Simulation summary

Task: estimate the MACE-MPA-0 (machine-learned potential) result for Mn substituting for Mo in TaMoN (space group P4/nmm) (1 in 8).
Answer: ΔE_sub 0.37 eV